H2O adsorbed on the Co/Si-terminated CoSi(100) surface
functional: detailed balance with unit sticking on optB88-vdW//rev-vdW-DF2
remark: the same calculation in rev-vdW-DF2 missed its lab check on binding energies
log10(k_d/s⁻¹) for desorption at 200 °C: 9.1
log10(k_d/s⁻¹) for desorption at 300 °C: 10.1
log10(k_d/s⁻¹) for desorption at 400 °C: 10.8